Simulation summary

r2SCAN meta-GGA gives rhombohedral NaCu$_4$As$_2$ in R$\bar{3}$m an E$_f$ of -0.19 eV/atom.
r2SCAN meta-GGA gives Cs2CeF6 in P-3m1 a static dielectric constant ε$_0$ of 8.5.
r2SCAN meta-GGA gives trigonal Ti$_{28}$Al$_{16}$N$_{17}$ in P3m1 an intermediate-to-minimum plasma frequency ratio of 12.5.
an independent-particle absorption spectrum (r2SCAN, shifted to HSE06's gap) gives monoclinic RbKBr$_6$ in P2/m a birefringence (λ = 589 nm) of 0.729, a n(589 nm) of 2.11 and a calculated absorption onset offset E$_{onset}$ − E$_g$ of 0.26 eV.